Computed values

interstitially incorporated O2 molecule in underdense amorphous InGaZnO4 (density 5.53 g cm⁻³), adjacent to a void, where the charge 0 state is a triplet O2 molecule with no metal bound to either O
functional: HSE06 (relaxed in HSE06)
remark: a learned potential made the glass; not checked against measurements, and a related check on crystals missed; one site in one model; includes a lasting rearrangement of the glass
(0/2-) thermodynamic transition level below the conduction band edge: 0.05 eV
(0/1-) thermodynamic transition level below the conduction band edge: 0.05 eV
(1-/2-) thermodynamic transition level below the conduction band edge: 0.05 eV